DFT results

La5Si3 on BAs(001) was studied in r2SCAN with HSE06 band edges (remark: this method failed its lab check), where its n-type barrier height equals 1.13 eV and its p-type barrier height equals 0.63 eV.
a NiB (010) (Cmcm) contact to HfO₂ (111) (Fm3̄m) was studied in r2SCAN+rVV10 with HSE06 band edges (remark: this method failed a lab check: a barrier's change between two metals on one substrate), where its n-type barrier height equals 2.05 eV and its p-type barrier height equals 3.38 eV.
Ca₃VN₃ (001) (Cmcm) covered by Na₂HgO₂ (001) (I4/mmm) was studied in r2SCAN+rVV10, where its work of separation per unit area equals 1.72 J/m², its minimum interfacial distance equals 1.73 Å and its interface dipole potential equals -0.75 eV.
the Cu (111)/TiAl-ended antiperovskite-type Ti₃AlC (001) interface was studied in r2SCAN+rVV10 (remark: this method failed its lab check), where its interface separation energy equals 3.10 J/m², its W_ad (capped at 2γ_metal) equals 3.10 J/m² and its θ_c equals 48 °.
Within r2SCAN+rVV10 with HSE06 band edges, the Tl (0001)/orthorhombic perovskite-type LaGaO₃ (100) interface is found to have an n-type barrier height of 1.79 eV.
Within r2SCAN+rVV10 with HSE06 band edges, MgTiO₃ (101̄4) (R3̄) on top of GdGaO₃ (100) (Pnma) (remark: 4f levels left out) is found to have a VBM of the film relative to the substrate of -0.14 eV and a CBM of the film relative to the substrate of -0.70 eV.
Within r2SCAN+rVV10, FeAs₂ (101) (Pnnm) covered by VRh₃ (100) (Pm3̄m) is found to have a minimum interfacial distance of 2.38 Å and an interface dipole potential of 0.36 eV.
InSe on WSe2 was studied in r2SCAN+rVV10, where its interlayer binding energy equals 14.25 meV Å⁻², its interfacial distance equals 3.533 Å and its interface dipole energy equals 0.043 eV.
SiGe (100) contacted by Rh₂Si was studied in r2SCAN with HSE06 band edges, where its n-type barrier height equals 0.78 eV and its p-type barrier height equals 0.25 eV.
the TiAl (101)/Si-ended caesium chloride-type RuSi (111) interface was studied in r2SCAN+rVV10, where its film–substrate separation equals 1.94 Å.
Within r2SCAN with HSE06 band edges, AlGaN₂ (0001̄) contacted by LaRu₂ (remark: this method failed its lab check) is found to have an n-type barrier height of 3.00 eV and a p-type barrier height of 1.18 eV.
Ge in place of Si at the interface of PtSi(110) on Si(111) (1.3×10¹⁴ per cm²) was studied in r2SCAN meta-GGA (remark: an idealized interface; this method failed its lab check), where its dopant segregation energy (interface minus Si bulk) equals -0.06 eV, its ΔE_seg (PtSi bulk → interface) equals -0.50 eV, its solute partitioning energy from silicon into PtSi equals 0.44 eV and its electron Schottky barrier height shift, doped minus undoped equals -0.01 eV.
InP (100) (F4̄3m) on top of CdS (100) (F4̄3m), fit 2 was studied in r2SCAN+rVV10 with HSE06 band edges, where its VBM of the film relative to the substrate equals 0.61 eV. As measured, the interface of InP with CdS has a valence band offset of 0.77 eV (in size, (100) face, crystalline CdS on InP(100), photoemission).
PdH on 4H-SiC(000-1) was studied in r2SCAN meta-GGA, where its interface energy per unit area equals 0.27 J/m².
PbO (100) (Pbcm) on top of GdGaO₃ (110) (Pnma) was studied in r2SCAN+rVV10 with HSE06 band edges (remark: 4f levels left out), where its VBM of the film relative to the substrate equals 1.67 eV and its CBM of the film relative to the substrate equals -1.25 eV.
Within r2SCAN+rVV10, F-43m SiGe(110) on I4mm BaSrTi2O6(100) [perovskite (110)] is found to have a work of separation per unit area of 1.75 J/m², a minimum interfacial distance of 1.70 Å and an interface dipole potential of 1.35 eV.
Within r2SCAN with hybrid band edges, a 4H-SiC channel with a Ta₀.₇Al₀.₃O₁.₈₉N₀.₂₁ dielectric (remark: a learned potential made the glass; this method failed a lab check: barrier for electrons) is found to have a conduction-edge offset (insulator relative to the semiconductor) of 0.271 eV.
V (110) (Im3̄m) covered by Fe₃Al (110) (Fm3̄m) was studied in r2SCAN+rVV10, where its work of separation per unit area equals 5.67 J/m², its minimum interfacial distance equals 2.44 Å and its work function of the film minus that of the substrate equals -0.26 eV.
Within r2SCAN+rVV10 with HSE06 band edges, a ThNi₂ (101̄0) (P6/mmm) contact to GeTe (111) (Fm3̄m) (remark: this method failed a lab check: a barrier's change between two metals on one substrate) is found to have an n-type barrier height of 0.55 eV and a p-type barrier height of -0.27 eV.
Within r2SCAN meta-GGA, HfC on SiGe(110) is found to have an interface energy per unit area of 0.95 J/m².
Within r2SCAN with HSE06 band edges, β-Ga₂O₃ (100) contacted by YSi (remark: this method failed its lab check) is found to have an n-type barrier height of 0.14 eV and a p-type barrier height of 4.05 eV.
AlSb (110) contacted by ScIr was studied in r2SCAN with HSE06 band edges (remark: this method failed its lab check), where its n-type barrier height equals 0.94 eV and its p-type barrier height equals 0.63 eV.
Within r2SCAN with hybrid band edges, a Ge channel with a Si₀.₆La₀.₄O₁.₈ dielectric (remark: a learned potential made the glass; this method failed its lab check) is found to have a conduction-edge offset (insulator relative to the semiconductor) of 3.525 eV and a valence-edge offset (barrier for holes) of 3.211 eV.
P4/mmm SrNb4O6(001) on P4/nmm BaHfN2(001) was studied in r2SCAN+rVV10 with HSE06 band edges (remark: this method failed a lab check: a barrier's change between two metals on one substrate), where its n-type barrier height equals 0.34 eV and its p-type barrier height equals 1.80 eV.